Computed values

Within HSE, CdHfN2 (I41/amd, tetragonal) (remark: doubtful: it includes the strain energy of another functional's geometry) is found to have an E_f of -0.8 eV per atom. Within PET-MAD-S 1.6+D3(BJ) (machine-learned potential), β-RbCuC2 is found to have an E_f of 0.2 eV per atom. ordered Ta0.5Nb0.5As (Pc, monoclinic) was studied in WC (remark: doubtful: it includes the strain energy of another functional's geometry), where its E_f equals -0.7 eV per atom. Within r²SCAN, Mg2CdSnO4 (Imm2, orthorhombic) is found to have an E_f of -1.8 eV per atom. Nb5MoPt4 (P4/mmm) was studied in vdW-DF3-opt2, where its E_f equals -0.4 eV per atom. K2UBr6 (Fm-3m, cubic) was studied in TM (remark: doubtful: it includes the strain energy of another functional's geometry), where its E_f equals -1.7 eV per atom. CsSnH (P21/m, monoclinic) was studied in PET-MAD-S 1.6 (machine-learned potential), where its E_f equals -0.3 eV per atom. LaTiNbO6 (P-31c, trigonal) was studied in MS2 (remark: doubtful: it includes the strain energy of another functional's geometry), where its E_f equals -3.2 eV per atom. Within r²SCAN, Pt3Cu7 (Cm, monoclinic) is found to have an E_f of -0.1 eV per atom. Au2Al2GeO6 (C2/m) was studied in GGA-PBEsol, where its E_f equals -1.8 eV per atom. Within r²SCAN, NiMg3 (Pm-3m) is found to have an E_f of 0.0 eV per atom. Within TPSS, Zr2NbSnS8 (P2/m, monoclinic) (remark: doubtful: it includes the strain energy of another functional's geometry) is found to have an E_f of -1.1 eV per atom. Within MS2, Ga3AlPAs3 (P3m1, trigonal) (remark: doubtful: it includes the strain energy of another functional's geometry) is found to have an E_f of -0.4 eV per atom. Within PET-OMAD-S (machine-learned potential), Ta5V3 (P4/mmm, tetragonal) is found to have an E_f of 0.0 eV per atom. Within rev-vdW-DF2, Hf2NbSe6 (C2/m, monoclinic) is found to have an E_f of -1.1 eV per atom. Sc5InN6 (P4/mmm, tetragonal) was studied in PET-MAD-S 1.6 (machine-learned potential), where its E_f equals -1.8 eV per atom. Within r²SCAN, Sr2NbIrO6 (Fm-3m, cubic) is found to have an E_f of -2.6 eV per atom. Ni7CuN2 (P4/mmm, tetragonal) was studied in SevenNet-l3i5 (machine-learned potential), where its E_f equals 0.0 eV per atom. BaZrPb2O6 (P4mm, tetragonal) was studied in revTPSS (remark: doubtful: it includes the strain energy of another functional's geometry), where its E_f equals -2.1 eV per atom. Ag2TiN2 (P-3m1, trigonal) was studied in WC (remark: doubtful: it includes the strain energy of another functional's geometry), where its E_f equals -0.3 eV per atom. MgTlO6I (P312) was studied in RPA@r2SCAN, where its E_f equals -1.1 eV per atom. Within optB86b-vdW, Nb3Co4Ge4 (Immm) (remark: doubtful: it includes the strain energy of another functional's geometry) is found to have an E_f of -0.4 eV per atom. Within r²SCAN, Ba2SnTiO6 (Fm-3m, cubic) is found to have an E_f of -3.0 eV per atom. Within HSE, HgZn4SeTe4 (Cm, monoclinic) is found to have an E_f of -0.6 eV per atom. Cs2Se5 (C2/m, monoclinic) was studied in GGA-PBEsol, where its E_f equals -0.6 eV per atom. SrZrF6 (Fm-3m, cubic) was studied in LAK (remark: doubtful: it includes the strain energy of another functional's geometry), where its E_f equals -4.2 eV per atom. Within HSE, Zr2AgGa3 (R-3m, rhombohedral) (remark: doubtful: it includes the strain energy of another functional's geometry) is found to have an E_f of -0.5 eV per atom. Hf2TaNbS8 (P3m1, trigonal) was studied in rVV10, where its E_f equals -1.4 eV per atom. Within SevenNet-0 (machine-learned potential), Cu2Al2SeTe3 (C2, monoclinic) is found to have an E_f of -0.4 eV per atom. Ti8AgAuAl6 (I4/mmm, tetragonal) was studied in r²SCAN, where its E_f equals -0.4 eV per atom. Within RPA@r2SCAN, InAlB2N4 (P3m1, trigonal) is found to have an E_f of -0.5 eV per atom. Within LAK, Si5CSn4 (R3m, rhombohedral) (remark: doubtful: it includes the strain energy of another functional's geometry) is found to have an E_f of 0.4 eV per atom.